Computed values

Li9NSe3 [Pm-3m, cubic] by PBEsol (remark: without LO-TO splitting) => top zone-centre optical mode 546 1/cm
Ti2FeF9 [P-3m1, trigonal] by PBEsol+SOC => density of electronic states g(E) within roughly 0.4 eV on either side of the Fermi level 0.501 states/eV per atom, maximum local spin moment 3.672 μB, max. abs. orbital moment on a single atom 0.101 μB
La2CuSn6 [Amm2, orthorhombic] by r²SCAN => density of electronic states g(E) within roughly 0.2 eV on either side of the Fermi level 0.251 states/eV per atom
Mn2Ni2Au [P4/mbm] by OFR2 => density of electronic states g(E) within roughly 0.2 eV on either side of the Fermi level 0.719 states/eV per atom, degree of spin polarisation around E_F 3.50 %, maximum local spin moment 3.408 μB